Calculated properties

transition-state theory on PBE0-D3(BJ) run on the gas-phase reaction Fe(dmap)3 + H2O → Fe(OH)(dmap)2 + Hdmap, dmap: 1-dimethylamino-2-propoxo (remark: not checked against measurements; the saddle lies below the separated products; the reactants first form a complex; the barrier from the reactants' complex may be much higher) finished: log10 k_eff (s⁻¹) per molecule at 100 Pa co-reactant pressure and 200 °C = 1.2, log10 k_eff (s⁻¹) per molecule at 100 Pa co-reactant pressure and 300 °C = 1.3, log10 k_eff (s⁻¹) per molecule at 100 Pa co-reactant pressure and 400 °C = 1.3
transition-state theory on CCSD(T)//PBE0-D3(BJ) run on gas-phase reaction HfCp2Me2 + HF → HfCp2MeF + CH4 (remark: not checked against measurements; the reactants first form a complex; the barrier from the reactants' complex may be much higher) finished: log10 k_eff (s⁻¹) per molecule at 100 Pa co-reactant pressure and 200 °C = 1.5, log10 k_eff (s⁻¹) per molecule at 100 Pa co-reactant pressure and 300 °C = 1.6, log10 k_eff (s⁻¹) per molecule at 100 Pa co-reactant pressure and 400 °C = 1.7
transition-state theory on ωB97M-V//PBE0-D3(BJ) run on gas-phase reaction Rh(EtCp)(cod) + NH3 → Rh(NH2)(cod) + EtCpH, cod: 1,5-cyclooctadiene (remark: not checked against measurements; the saddle lies below the separated products; the barrier from the reactants' complex may be much higher) finished: log10 k_eff (s⁻¹) per molecule at 100 Pa co-reactant pressure and 200 °C = -14.8, log10 k_eff (s⁻¹) per molecule at 100 Pa co-reactant pressure and 300 °C = -11.8, log10 k_eff (s⁻¹) per molecule at 100 Pa co-reactant pressure and 400 °C = -9.7
transition-state theory on ωB97M(2)//ωB97M-V run on the gas-phase reaction GaBr3 + NH3 → GaBr2(NH2) + HBr (remark: not checked against measurements; the saddle lies below the separated products; the barrier from the reactants' complex may be much higher) finished: log10 k_eff (s⁻¹) per molecule at 100 Pa co-reactant pressure and 200 °C = -3.1, log10 k_eff (s⁻¹) per molecule at 100 Pa co-reactant pressure and 300 °C = -2.0, log10 k_eff (s⁻¹) per molecule at 100 Pa co-reactant pressure and 400 °C = -1.3